Calculated properties

formula & symmetry & case & functional & remark & result \\
\hline
O on C's site with added H near the interface of SiO2 on the polar faces of 4H-SiC & - & 4.2 Å into the 4H-SiC from interface 1, the Si face, (0001), of 4H-SiC against SiO2 & r2SCAN & one site in one model; one charge is only metastable; the same calculation in HSE06 missed its lab check & +3/+1 trap level above the valence band edge of 4H-SiC -0.19 eV; +2/+1 trap level above the valence band edge of 4H-SiC -1.32 eV \\
gaseous FNO & - & name: nitrosyl fluoride & binary-encounter-Bethe (BEB) theory on G0W0 levels//ωB97X-D3(BJ) & not checked against measurements & Maxwellian electron-impact ionization rate coefficient at T$_e$ = 2 eV 1.5e-17 m³/s; Maxwellian electron-impact ionization rate coefficient at T$_e$ = 3 eV 2.2e-16 m³/s; Maxwellian electron-impact ionization rate coefficient at T$_e$ = 5 eV 2.3e-15 m³/s; Maxwellian electron-impact ionization rate coefficient at T$_e$ = 10 eV 1.8e-14 m³/s \\
aqueous cleavage of the Si-H bond of Si(OH)-H on an edge of a ten-atom cage cut from silicon and capped with H, as on a (100) face (a cluster model of silicon) by F⁻ with NH4⁺ & - & 3 additional explicit water molecules, 1 M preassociated etchant, associative pathway & PBE0-D3(BJ)/SMD//B3LYP-D4 & this method missed its lab check; the change with temperature is unreliable & log10 of the per-bond transition state theory rate in s⁻¹ at 80 °C with 1 M preformed etchant complex 1.3 \\
zinc-blende indium monophosphide & - & magnesium–phosphorus defect pair (Mg$_\text{In}$–P$_\text{In}$), charge -1, atom: Mg with 4 P at 2.49 to 2.59 Å, part of the defect & r2SCAN & - & Mg Bader charge q (ground state) 1.55 e \\
substrate-free (01$\bar{1}$1) slab of 6 cation planes cut from hexagonal La$_2$O$_3$ (space group P-3m1) & - & each face with 3 O swapped for 2 N, 1 times, per 55 Å² cell, 2 × 1 lateral supercell, indexing cell 3.9 × 3.9 × 6.1 Å & r2SCAN+rVV10 & not checked against measurements & d_1,2 (cation layers numbered from the surface, mean of both surfaces) 2.877 angstrom; d_2,3 (cation layers numbered from the surface, mean of both surfaces) 3.028 angstrom; d_3,4 (cation layers numbered from the surface, mean of both surfaces) 2.954 angstrom \\
O vacancy near the interface of La-doped HfO$_2$/SiO$_2$ on Si(001) & - & 1.0 Å into the amorphous HfO2 from interface 2, the first interface of SiO2 with HfO2, total charge +1, reaction: H in the O vacancy → the vacancy + H on a nearby anion & HSE06 & one path at one site in one model; an end point may not be fully relaxed; may include a change elsewhere in the stack; not checked against measurements & E$_a$,rev 0.66 eV \\
one H atom on free-standing monolayer 1H-WS$_2$ with two S vacancies, one in each face and as close as they can be & - & - & transition-state theory on RPBE-D3(0) on r2SCAN+rVV10 geometries & not checked against measurements; only between two bound sites, not for getting free; leaving the opening costs more; rough, by a factor of ten or more; no tunnelling & base-10 logarithm of the through-sheet barrier-crossing rate in s⁻¹ (from the landing position, 25 °C) 2.1; base-10 logarithm of the through-sheet barrier-crossing rate in s⁻¹ (from the landing position, 400 °C) 8.3 \\
AlI* on Al/Co-terminated CoAl(110) precovered with 6.6 O*/nm² & - & lateral cell area: 0.91 nm² & RPBE//rev-vdW-DF2 & the same calculation in rev-vdW-DF2 missed its lab check on clean surfaces & adsorption energy E$_{ads}$ (negative = bound) -3.21 eV; adsorption energy difference from the bare surface (positive if weaker) -0.55 eV \\
reaction Ru(CH2CHCH2)2(cod)(g) + 4 chd(g) → Ru(s) + 4 cyclo[CH2CH2CH2CH2CHCH](g) + 7/3 C6H6(g) & - & chd: 1,3-cyclohexadiene, cod: 1,5-cyclooctadiene & r2SCAN+rVV10//rev-vdW-DF2 & this method missed its lab check, putting depositions too far uphill & ΔE$_{rxn}$ (electronic) -5.22 eV; ΔG at 200 °C with each gas at 1 bar -6.06 eV; ΔG at 300 °C with each gas at 1 bar -6.24 eV; ΔG at 400 °C with each gas at 1 bar -6.42 eV \\
GeH$_2$(GeH$_3$)-GeH$_3$ as a germanium cluster model, Ge-Ge bond oxidized by H$_2$O$_2$(aq) with HF(aq) & - & one-step oxidation mechanism, with 3 additional explicit waters, etchant as a preformed complex at 1 M & ωB97M-V/C-PCM//B3LYP-D4 & this method missed its lab check; B3LYP-D4 and ωB97M-V disagree, so the saddle may be misplaced; probably too high, as this functional overestimates saddles with a long O-O bond; ωB97M-V's barriers for Ge and SiGe are far above those from measured etch rates & log10 of the per-bond transition state theory rate in s⁻¹ at 25 °C with 1 M preformed etchant complex -16.7 \\
aqueous Si(OSiH$_3$)$_2$(OH)-OH + H$_2$PO$_4$⁻ reaction (Si–O cleavage, SiO$_2$ cluster model) & - & 3 additional explicit water molecules, 1 M etchant, associative mechanism & LC-ωPBE-D3(BJ)/SMD//B3LYP-D4 & this method missed its lab check; the change with temperature is unreliable & log10 of the pseudo-first-order Eyring rate constant per bond in s⁻¹ at 80 °C and 1 mol/L etchant 4.7; log10 of the pseudo-first-order Eyring rate constant per bond in s⁻¹ at 160 °C and 1 mol/L etchant 4.3 \\
amorphous In-Ga-Zn-O (In:Ga:Zn = 1:1:4) & - & O atom (bonded to 1 In and 3 Zn; 3.97 Å from the defect) at interstitial H (charge -1; as a hydroxyl; nearest metals Zn at 2.5 Å, Zn at 2.5 Å, Zn at 2.5 Å, Zn at 2.8 Å and Ga at 3.2 Å) & r2SCAN & such values missed their lab check; a learned potential made the glass; it may ionize in a larger cell; metals trap two of the electrons, and in HSE06 such forms are almost never as stable as charge +1 & oxygen-17 quadrupolar coupling C_Q -2.39 MHz; quadrupole asymmetry parameter η 0.58 \\
monoclinic (P21/c) HfO2 with Ba on 3.12% of the cation sites and Ta on 6.25% of the cation sites & - & stress-free, one quasi-random Hf29Ta2BaO64 cell & r2SCAN & not checked against measurements & mean high-frequency relative permittivity 4.62 \\
amorphous In-Ga-Zn oxide (In:Ga:Zn = 1:4:1) & - & O atom (neighbours Ga at 1.81 Å (which has 4 O), Zn at 1.92 Å (4 O), Ga at 1.97 Å (3 O); 3.49 Å from the defect) at an O vacancy with one H 3.1 Å away (charge -1; as H on metal; the missing O was bonded to 3 Ga; the metals nearest to the vacant site are Ga at 1.6 Å, Ga at 2.3 Å, Ga at 2.6 Å, Ga at 3.0 Å and Zn at 3.2 Å) & LAK on r2SCAN geometries & such values missed their lab check; a learned potential made the glass; it may ionize in a larger cell; metals trap two of the electrons, and in HSE06 such forms are almost never as stable as charge +1; includes a lasting rearrangement of the glass; the sign means little, as η is near 1 & oxygen-17 quadrupolar coupling C_Q -5.23 MHz; quadrupole asymmetry parameter η 0.97 \\
gas-phase dissociative ionization e⁻ + BMe2(OPh) → BMe2⁺ + OPh + 2 e⁻ & - & - & B2GP-PLYP-D3(BJ)//ωB97X-D3(BJ) & not checked against measurements; spin-contaminated & 0 K thermochemical threshold energy 11.20 eV \\
zinc-blende Si$_{0.5}$Ge$_{0.5}$ & - & cadmium at the silicon position, an ordered alloy, charge 0, spin 1, about C3v symmetry, nucleus: Ge with 3 Si at 2.37 Å and 1 Cd at 2.50 Å, 4.21 Å from the atom with the most spin & r2SCAN on HSE06 geometries & the ground state is unsure; probably depends on the cell's size & spin-up minus spin-down electron count in the atom's Voronoi cell 0.010 electrons \\
the gas-phase dissociative electron attachment e⁻ + AsMe2(NHtBu) → AsMe(NHtBu) + CH3⁻ & - & - & r2SCAN-D4//ωB97X-D3(BJ) & not checked against measurements & 0 K thermochemical threshold energy 2.48 eV \\
O_i near the a-Al$_2$O$_3$/a-SiO$_2$ interface & - & 5.5 Å from interface 2 in a-Al$_2$O$_3$, bonded to 1 O for q = +2 and to 2 Al for q = -2 & TASK & one site in one model; shallow levels aren't counted; includes a wider rearrangement of the stack; the defect moves or rebonds away from this site; its depth differs with its charge & lowest-formation-energy charge state with the Fermi level at the valence band edge of amorphous Al$_2$O$_3$ 1 e; stable charge state at the CBM of amorphous Al$_2$O$_3$ -2 e \\
the gas-phase ion-pair formation e⁻ + W(vtms)(CO)4 → W(vtms)(CO)3⁻ (rearranged) + CO⁺ + e⁻ & - & vtms: vinyltrimethylsilane & ωB97M-V//ωB97X-D3(BJ) & not checked against measurements & 0 K thermochemical threshold energy 14.24 eV \\
t-Hf$_{0.5}$Zr$_{0.5}$O$_2$:Tb (P42/nmc) with 6.25% Tb on the cation sublattice and 1.56% charge-compensating V_O on the O sublattice & - & fully relaxed, single Hf$_{15}$Zr$_{15}$Tb$_2$O$_{63}$ SQS & r2SCAN+rVV10 & not checked against measurements & shortest pseudocubic lattice parameter 5.083 angstrom; intermediate pseudo-cubic cell parameter 5.094 angstrom; longest cell edge in the pseudocubic setting 5.170 angstrom \\
PdSi (palladium monosilicide) & Pnma, no. 62 & isolated [010] nanowire with a diameter of 0.87 nm, made, Pd$_7$Si$_7$ per period, 14 atoms in total & r2SCAN & - & g(E$_F$), electronic density of states per atom at the Fermi level 0.483 states/(eV atom) \\
amorphous form of Ga$_2$O$_3$ & - & Ga atom (bonded to 5 O; 4.00 Å from the defect) at an O vacancy with one H 2.1 Å away (charge -1; as H on metal; the missing O was bonded to 3 Ga; the metals nearest to the vacant site are Ga at 1.4 Å, Ga at 1.6 Å, Ga at 2.2 Å, Ga at 3.2 Å and Ga at 3.6 Å) & LAK on r2SCAN geometries & such values missed their lab check; a learned potential made the glass; metals trap two of the electrons & NQCC C_Q for Ga-71 -18.4 MHz \\
HfO$_2$ + 6.25 at.% Ce (cation basis), orthorhombic Pbca, antipolar & - & polar-phase (001) in-plane lattice, ε$_∥$ = +3%, this phase in its lowest-energy epitaxial orientation, single quasirandom Hf$_{30}$Ce$_2$O$_{64}$ supercell & r2SCAN & not checked against measurements & energy relative to the polar o-phase (Pca2_1) film -12.9 meV per formula unit \\
wurtzite aluminium nitride & P6$_3$mc, no. 186 & hafnium–zirconium defect pair (Hf$_\text{Al}$–Zr$_\text{Al}$), charge -1, spin 1/2, about Cs symmetry, nucleus: Hf with 5 N at 2.08 to 2.86 Å, part of the defect, 2.78 Å from the atom with the most spin & r2SCAN on HSE06 geometries & - & spin-up minus spin-down electron count in the atom's Voronoi cell 0.181 electrons \\